Cr6O11 in P-1, #2 by r2SCAN+U+rVV10 → formation energy from the elements -2.16 eV per atom
CaIr2Si2 in I4/mmm, #139, NSP calculation by DFT (r2SCAN) → formation energy from the elements -1.02 eV per atom
CsCl-type calcium telluride by DFT (r2SCAN) → formation energy from the elements -1.56 eV per atom; vs experimental value: CaTe (Fm-3m): formation enthalpy -63 kcal/mol
SrLa3MgGaO8 in Amm2 by hybrid DFT (HSE06) → formation energy from the elements -3.04 eV per atom